Calculated properties

1. single-layer phosphorene/Bi(01-12): r2SCAN+rVV10 unrelaxed work of separation W_sep 0.393 J/m², interfacial spacing 3.327 Å, work function Φ of the contact 4.092 eV, shift of the vacuum level caused by the 2D overlayer 0.347 eV